Simulation summary

Na$_2$BaCaBi$_3$ [P2$_1$3, #198] | DFT (PBEsol) | E$_f$: -0.52 eV per atom
CuFe$_6$Ga$_2$Ge$_2$Te$_6$ [P-3m1, #164] | r2SCAN meta-GGA | E$_f$: -0.14 eV per atom
rocksalt barium monotelluride [Fm-3m, #225] | r2SCAN meta-GGA | E$_f$: -2.12 eV per atom; vs experimental value: formation enthalpy -269.6 kJ/mol
zirconium titanate [I4$_1$/a, #88] | r²SCAN+rVV10 | E$_f$: -3.58 eV per atom; vs experimental value: ZrTiO4 (Pbcn): formation enthalpy -2024.1 kJ/mol (298 K)
tungsten silicide [Cccm, #66], spin polarization neglected | r2SCAN meta-GGA | E$_f$: -0.29 eV per atom; vs experimental value: WSi2 (I4/mmm): formation enthalpy -93.5 kJ/mol, or -0.323 eV/atom (298 K)
CaLaIn$_6$ [Fm-3m, #225] | r2SCAN meta-GGA | E$_f$: -0.49 eV per atom
tritungsten carbide [R-3c, #167] | r2SCAN meta-GGA | E$_f$: 0.07 eV per atom
Ta$_2$Cr$_4$Si$_5$ [Ibam, #72] | r2SCAN meta-GGA | E$_f$: -0.38 eV per atom
Si$_3$O$_6$I [C2/m, #12] | r2SCAN meta-GGA | E$_f$: -2.68 eV per atom
Hf$_5$Si$_3$ [I4/mcm, #140] | r2SCAN meta-GGA | E$_f$: -0.74 eV per atom; vs experimental value: Hf5Si3 (P63/mcm): formation enthalpy -559 kJ/mol (298 K)
MgTi$_4$Ni$_4$ZnGe$_5$ [R3m, #160] | HSE06 hybrid DFT | E$_f$: -0.58 eV per atom
Nb$_8$Re$_2$O$_7$ [P4/mmm, #123] | r2SCAN meta-GGA | E$_f$: -1.80 eV per atom
AlSbSe$_3$ [Cmc2$_1$, #36] | r²SCAN+rVV10 | E$_f$: -0.61 eV per atom
MgSnAsP [I2$_1$2$_1$2$_1$, #24] | r2SCAN meta-GGA | E$_f$: -0.41 eV per atom
Ti$_3$C$_2$S [P6$_3$/mmc, #194] | r2SCAN meta-GGA | E$_f$: -1.28 eV per atom
CuPdPt$_2$O$_7$ [Cmmm, #65] | r²SCAN+U | E$_f$: -0.62 eV per atom
Zn4BiSb7 [P21] | r²SCAN+rVV10 | E$_f$: -0.02 eV per atom
ScInN2 [R-3m] | r²SCAN+rVV10 | E$_f$: -1.10 eV per atom
Sr$_9$Y$_2$O$_{12}$ [P-3m1, #164] | r²SCAN+rVV10 | E$_f$: -3.23 eV per atom
Mg$_4$CdSe$_5$ [P3m1, #156] | r²SCAN+rVV10 | E$_f$: -1.31 eV per atom
Ge$_2$TeSe [R3m, #160] | r²SCANh | E$_f$: -0.07 eV per atom
BaCr2VO6 [Cmc21] | r²SCAN+U | E$_f$: -2.60 eV per atom
Rb$_3$InAs$_2$ [Ibam, #72] | r²SCAN+rVV10 | E$_f$: -0.59 eV per atom
NaIrO$_2$ [R-3m, #166] | r2SCAN meta-GGA | E$_f$: -1.15 eV per atom